| compound | space group | system | method | ionization energy [eV] | observed |
|---|---|---|---|---|---|
| low cristobalite (SiO2) | - | (001) surface plane, 12.4-Å-thick slab | HSE06@PBE | 9.5 | SiO2 (amorphous): ionisation energy = 9.4 eV |
| orthorhombic Cu2GeSe3 | Imm2 | (100) surface, 4.0 Å film | r2SCAN meta-GGA | 4.9 | - |
| (11-20)-oriented Se1 Te1 Zn2 surface | R3m, #160 | 4.2-Å-thick slab | DFT-LDA | 5.6 | - |
| (110)-oriented Ga1 P1 surface | - | 11.5-Å-thick slab | DFT-LDA | 5.4 | ionisation energy = 5.98 eV (single crystal, (110) face, 1x1 surface) |